DFT results

According to r2SCAN meta-GGA, SrCuScSe2S [Cmcm] (at 300 K) has a median vg (heat carriers, lowest-κ direction) of 1.9 km/s and a median τ of heat-carrying phonons along the direction of lowest κ of 14 ps.
At the r²SCAN+rVV10 level, BaAu2SnSe3S [P1] (at T = 300 K) shows a median speed of heat-carrying phonons along the highest-κ direction of 0.98 km/s and a median phonon lifetime (heat-carrying modes, κ_max direction) of 10 ps.
At the r2SCAN meta-GGA level, Sc4Se5S [C2/m] (at T = 600 K) shows a median vg (heat carriers, lowest-κ direction) of 1.6 km/s and a median τ of heat-carrying phonons along the direction of lowest κ of 11 ps.
At the r2SCAN meta-GGA level, MgSbAsO6 [P-31c] (at T = 300 K) shows a median speed of heat-carrying phonons along the highest-κ direction of 3.3 km/s and a median phonon lifetime (heat-carrying modes, κ_max direction) of 12 ps.
At the r2SCAN meta-GGA level, Sr2CuCrO3S [P4/nmm] (at T = 300 K) shows a median speed of heat-carrying phonons along the highest-κ direction of 1.9 km/s and a median phonon lifetime (heat-carrying modes, κ_max direction) of 2.2 ps.
At the r²SCAN+rVV10 level, KHg2O2I [P6222] (at T = 300 K) shows a median vg (heat carriers, lowest-κ direction) of 1.1 km/s and a median τ of heat-carrying phonons along the direction of lowest κ of 5.4 ps.
At the r²SCAN+rVV10 level, 3R-WSe2 [R3m] (at 600 K) shows a median vg (heat carriers, lowest-κ direction) of 1.1 km/s and a median τ of heat-carrying phonons along the direction of lowest κ of 49 ps.
According to r²SCAN+rVV10, AlPoBr [P21/c] (at T = 300 K) has a median vg (heat carriers, lowest-κ direction) of 0.68 km/s and a median τ of heat-carrying phonons along the direction of lowest κ of 13 ps.